Calculated properties

Compound  Space group  System  Method  E_surf [J/m^2]
Ta3BS  Cmcm  (010)-oriented surface  r2SCAN+rVV10  0.34
CsLu4In5  P4/mmm  (001) surface  PBE  0.16
Pa2Ce  P6/mmm  (21-30)-oriented surface  PBE  1.19
BaCu4Al  Cmmm  (110) surface  r2SCAN  0.76